AlN(10-10) slab with a single H adsorbed on every top-layer N and a single OH on every top-layer Al, band of the antisymmetric C-H stretch of CH3 bonded to N (the lower in wavenumber of 2 such; 5 modes per cell) at the reacting site after the step O-H* + Hf(NMe2)4 → O-Hf(NMe2)3* + HNMe2, 0.9 nm² cell | PBEsol (remark: the product may have lower forms) | average interatomic distance in the bonds that stretch 1.115 Å
amorphous oxide with a metal composition of In:Ga:Zn = 2:3:1, O atom (of a hydroxyl; neighbours Ga at 1.88 Å (which has 4 O), Ga at 1.95 Å (5 O); H at 1.011 Å; 1.01 Å from the defect) at interstitial H (charge +1; as a hydroxyl; nearest metals Ga at 2.3 Å, Ga at 2.5 Å, Ga at 2.5 Å, Ga at 2.9 Å and Zn at 3.0 Å), 1 eV broadening, energy scale calibrated to ZnO's measured peak | LAK with a full core hole on r2SCAN geometries (remark: such values missed their lab check; a learned potential made the glass; includes a lasting rearrangement of the glass) | O K-edge onset energy (σ = 0.25 Mb) 533.91 eV | O K-edge XAS centroid (528–548 eV) 540.09 eV | energy position of peak 1 of 3 in the O K-edge X-ray absorption near-edge structure 534.9 eV | energy position of oxygen K-edge XANES peak 2 of 3 538.7 eV | energy of the 3rd of 3 absorption maxima at the oxygen K edge 540.8 eV
4H-SiC (P63mc) doped with vanadium to 3.0×10²¹ cm⁻³ (6.25% of the silicon sites), periodic array of neutral dopants, site beside 4 C (quasi-cubic), at the undoped r2SCAN lattice, no spin-orbit coupling | HSE06 on r2SCAN geometries (remark: not checked against measurements) | host-core-aligned shift of the valence band maximum (VBM) with doping -0.146 eV | unfolded weight at the valence band edge Ev 83 % | VBM weight on V 1.1 % | minority-spin VBM minus majority-spin VBM 0.000 eV | doping-induced conduction band edge shift (aligned at the host cores) -0.034 eV | remaining spectral weight at the bottom of the conduction band 86 %
wurtzite Zn0.67Mg0.33O doped with 4.17% Be on the cation sites, stress-free, one quasi-random Zn30Mg16Be2O48 cell | PBEsol (remark: not checked against measurements) | a 3.221 Å | c 5.143 Å
Si-O bond breaking by HF(aq) in SiO2 modeled as a Si(OH)2F-OSi(OH)3 cluster, 2 further explicit waters, etchant at 1 mol/L, associative path | B3LYP-D4/C-PCM (remark: this method missed its lab check) | Gibbs free energy at 25 °C of the upper point relative to the lower point (points taken from the ωB97M-V barrier) 41.9 kJ mol⁻¹
cubic ordered Ga0.25Al0.75P [No. 215], B(P), an ordered alloy | r2SCAN with HSE06 band edges | q_min (lowest stable charge state) -2 e
hydroxylated (-111) surface of monoclinic ZrO2 with 4.5 bridging OH groups per nm², C atom (in C2H6NZr; bonded to 3 H and N; one of 2 alike) of the adsorbed product of the step O-H* + (O)2Zr(NMe2)2* → (O)3Zr(NMe2)* + HNMe2 (earlier: Zr(NMe2)4 binds at O-H and loses NMe2 as HNMe2, then the grafted group loses NMe2 as HNMe2 to another O-H), coverage 0.75 per nm² | HSE06 ΔSCF on r2SCAN+rVV10 geometries (remark: its lab check passed, but had no case like this; the product may have lower forms) | BE(C 1s) relative to E_vac of the surface prior to adsorption (single-line experimental calibration) 290.05 eV
V_O near the a-La2O3/a-SiO2 interface, 1.2 Å into the amorphous SiO2 from interface 1, total charge 0, reaction: Si-Si + H2 → Si-H + H-Si | r²SCAN (remark: one path at one site in one model; may include a change elsewhere in the stack; only H's modes are counted; not checked against measurements) | zero-point vibrational energy (ZPVE) correction to the forward barrier height, with H 0.042 eV | zero-point energy correction to the forward activation energy, with deuterium 0.029 eV | zero-point correction to the reverse barrier with hydrogen -0.108 eV | ZPVE correction to the reverse reaction barrier with D -0.077 eV | reaction ZPE change, products minus reactants, with ¹H 0.150 eV | zero-point energy correction to the reaction energy, with deuterium 0.106 eV